DFT results

amorphous InGaZnO4 (a-InGaZnO4), O atom (bonded to 1 Ga and 2 Zn; 1.70 Å from the defect) at interstitial H (charge +1; as a hydroxyl; nearest metals Ga at 2.4 Å, Zn at 2.6 Å, Ga at 2.6 Å, Ga at 3.1 Å and Zn at 3.1 Å)
functional: DFT (r2SCAN)
remark: not checked against measurements; a learned potential made the glass; without the cell's charged background, about 0.2 eV higher per unit of positive charge; with the core hole its sign may differ
initial-state O 1s binding-energy shift (relative to its element's mean in the defect-free film): 0.50 eV
initial-state O 1s binding-energy shift (relative to the same atom without the defect): 0.55 eV